{"compound": "amorphous In-Ga-Zn oxide (In:Ga:Zn = 5:1:3)", "system": "In atom (bonded to 6 O; 3.97 Å from the defect) at an O vacancy holding one H (charge +1; as H on metal; the missing O was bonded to 1 Ga and 2 Zn; nearest metals Ga at 1.9 Å, Zn at 2.0 Å, Zn at 2.3 Å, In at 3.0 Å and Ga at 3.4 Å)", "method": "HSE06 on r2SCAN geometries", "remark": "such values missed their lab check, which had only other elements; a learned potential made the glass", "C_Q (e²qQ/h) of ¹¹⁵In [MHz]": -148}
{"compound": "a-InGaZnO (In:Ga:Zn = 4:1:1)", "system": "In atom (bonded to 5 O at 2.05 to 2.27 Å), no defects, quench #3", "method": "r2SCAN with semicore states", "remark": "such values missed their lab check, which had only other elements; a learned potential made the glass", "C_Q (e²qQ/h) of ¹¹⁵In [MHz]": -132}
{"compound": "amorphous InGaZnO4 of low density (5.24 g/cm³)", "system": "In atom (bonded to 4 O; 2.21 Å from the defect) at an O vacancy (charge +2; the missing O was bonded to 1 In, 1 Ga and 1 Zn; nearest metals In at 2.2 Å, Zn at 2.2 Å, Ga at 2.8 Å, Zn at 3.1 Å and In at 3.5 Å)", "method": "LAK on r2SCAN geometries", "remark": "such values missed their lab check, which had only other elements; a learned potential made the glass; includes a lasting rearrangement of the glass", "C_Q (e²qQ/h) of ¹¹⁵In [MHz]": 252}
{"compound": "amorphous In-Ga-Zn oxide (In:Ga:Zn = 10:1:1)", "system": "In atom (bonded to 5 O at 2.10 to 2.22 Å), defect-free, quenched sample 1", "method": "LAK on r2SCAN geometries", "remark": "such values missed their lab check, which had only other elements; a learned potential made the glass", "C_Q (e²qQ/h) of ¹¹⁵In [MHz]": -114}
{"compound": "a-InGaZnO (In:Ga:Zn = 2:1:1)", "system": "In atom (bonded to 5 O at 2.07 to 2.40 Å), no defects, quench #1", "method": "LAK on r2SCAN geometries", "remark": "such values missed their lab check, which had only other elements; a learned potential made the glass", "C_Q (e²qQ/h) of ¹¹⁵In [MHz]": 172}
{"compound": "amorphous In-Ga-Zn oxide (In:Ga:Zn = 1:3:2)", "system": "In atom (bonded to 6 O; 3.86 Å from the defect) at interstitial H (charge -1; as H on metal; nearest metals In at 1.8 Å, Zn at 2.2 Å, Zn at 2.9 Å, Zn at 2.9 Å and Ga at 3.1 Å)", "method": "DFT-r2SCAN", "remark": "such values missed their lab check, which had only other elements; a learned potential made the glass; usually not the lowest form at this charge; includes a lasting rearrangement of the glass; the sign means little, as η is near 1", "C_Q (e²qQ/h) of ¹¹⁵In [MHz]": -159, "η (EFG)": 0.96}
{"compound": "amorphous In2O3", "system": "In atom (bonded to 6 O; to 5 O without the defect; 3.47 Å from the defect) at an O vacancy (charge +2; the missing O was bonded to 4 In; nearest metals In at 1.9 Å, In at 2.3 Å, In at 2.6 Å, In at 2.8 Å and In at 3.0 Å)", "method": "DFT-r2SCAN", "remark": "such values missed their lab check, which had only other elements; a learned potential made the glass", "C_Q (e²qQ/h) of ¹¹⁵In [MHz]": 319, "η (EFG)": 0.37}
{"compound": "amorphous indium gallium oxide with an atomic In:Ga ratio of 3:1", "system": "In atom (bonded to 5 O at 2.07 to 2.30 Å), no defects, quench #4", "method": "r2SCAN with semicore states", "remark": "such values missed their lab check, which had only other elements; a learned potential made the glass", "C_Q (e²qQ/h) of ¹¹⁵In [MHz]": 318}
{"compound": "amorphous In-Ga-Zn oxide (In:Ga:Zn = 3:1:1)", "system": "In atom (bonded to 6 O; 3.77 Å from the defect) at an O vacancy (charge +2; the missing O was bonded to 2 In and 2 Zn; nearest metals In at 2.2 Å, In at 2.3 Å, Zn at 2.4 Å, Zn at 2.8 Å and Zn at 3.0 Å)", "method": "DFT-r2SCAN", "remark": "such values missed their lab check, which had only other elements; a learned potential made the glass", "C_Q (e²qQ/h) of ¹¹⁵In [MHz]": -244, "η (EFG)": 0.30}
{"compound": "amorphous indium zinc oxide with an atomic In:Zn ratio of 1:3", "system": "In atom (with a share of the trapped electrons; neighbours O at 2.12, 2.14, 2.27 and 2.38 Å; nearest metal Zn at 2.61 Å; 5.52 Å from the defect) at interstitial H (charge -1; as a hydroxyl; nearest metals In at 2.3 Å, Zn at 2.4 Å, Zn at 2.6 Å, In at 2.7 Å and Zn at 2.7 Å)", "method": "HSE06 on r2SCAN geometries", "remark": "such values missed their lab check, which had only other elements; a learned potential made the glass; it may ionize in a larger cell; metals trap two of the electrons, and in HSE06 such forms are almost never as stable as charge +1", "C_Q (e²qQ/h) of ¹¹⁵In [MHz]": -247, "η (EFG)": 0.62}
{"compound": "amorphous indium zinc oxide with an atomic In:Zn ratio of 5:1", "system": "In atom (bonded to 5 O; 2.67 Å from the defect) at an O vacancy (charge +2; the missing O was bonded to 4 In; nearest metals In at 2.3 Å, In at 2.5 Å, In at 2.6 Å, In at 2.7 Å and Zn at 3.2 Å)", "method": "LAK on r2SCAN geometries", "remark": "such values missed their lab check, which had only other elements; a learned potential made the glass", "C_Q (e²qQ/h) of ¹¹⁵In [MHz]": 306}
{"compound": "amorphous indium gallium oxide with an atomic In:Ga ratio of 1:1", "system": "In atom (bonded to 5 O; 2.07 Å from the defect) at an O vacancy (charge +2; the missing O was bonded to 2 In and 1 Ga; nearest metals In at 2.1 Å, In at 2.4 Å, Ga at 2.6 Å, Ga at 3.6 Å and In at 3.7 Å)", "method": "HSE06 on r2SCAN geometries", "remark": "such values missed their lab check, which had only other elements; a learned potential made the glass; includes a lasting rearrangement of the glass", "C_Q (e²qQ/h) of ¹¹⁵In [MHz]": -284}
{"compound": "a-InGaZnO (In:Ga:Zn = 2:2:1)", "system": "In atom (bonded to 5 O; 3.03 Å from the defect) at interstitial H (charge -1; as H on metal; nearest metals Zn at 1.6 Å, In at 1.9 Å, In at 3.0 Å, Zn at 3.3 Å and Zn at 3.3 Å)", "method": "LAK on r2SCAN geometries", "remark": "such values missed their lab check, which had only other elements; a learned potential made the glass; usually not the lowest form at this charge; includes a lasting rearrangement of the glass", "C_Q (e²qQ/h) of ¹¹⁵In [MHz]": 319}
{"compound": "amorphous In-Ga-Zn oxide (In:Ga:Zn = 3:1:2)", "system": "In atom (bonded to 6 O at 2.09 to 2.31 Å), defect-free, quenched sample 1", "method": "HSE06 on r2SCAN geometries", "remark": "such values missed their lab check, which had only other elements; a learned potential made the glass", "C_Q (e²qQ/h) of ¹¹⁵In [MHz]": 219}
{"compound": "a-InGaZnO (In:Ga:Zn = 5:1:6)", "system": "In atom (bonded to 5 O; to 6 O without the defect; 2.46 Å from the defect) at an O vacancy (charge +2; the missing O was bonded to 3 In and 1 Zn; nearest metals In at 2.4 Å, In at 2.5 Å, Zn at 2.7 Å, In at 2.9 Å and Zn at 3.1 Å)", "method": "LAK on r2SCAN geometries", "remark": "such values missed their lab check, which had only other elements; a learned potential made the glass", "C_Q (e²qQ/h) of ¹¹⁵In [MHz]": -317}
{"compound": "a-InGaZnO (In:Ga:Zn = 3:2:1)", "system": "In atom (with a share of the trapped electrons; neighbours O at 2.09, 2.12, 2.15 and 2.50 Å; nearest metal In at 2.92 Å; 3.59 Å from the defect) at interstitial H (charge -1; as a hydroxyl; nearest metals Ga at 2.4 Å, In at 2.8 Å, In at 2.9 Å, In at 3.1 Å and Ga at 3.1 Å)", "method": "LAK on r2SCAN geometries", "remark": "such values missed their lab check, which had only other elements; a learned potential made the glass; metals trap two of the electrons, and in HSE06 such forms are almost never as stable as charge +1; includes a lasting rearrangement of the glass", "C_Q (e²qQ/h) of ¹¹⁵In [MHz]": 183, "η (EFG)": 0.71}
{"compound": "a-InGaZnO (In:Ga:Zn = 4:2:3)", "system": "In atom (bonded to 6 O at 2.03 to 2.53 Å), no defects, quench #4", "method": "r2SCAN with semicore states", "remark": "such values missed their lab check, which had only other elements; a learned potential made the glass", "C_Q (e²qQ/h) of ¹¹⁵In [MHz]": -326}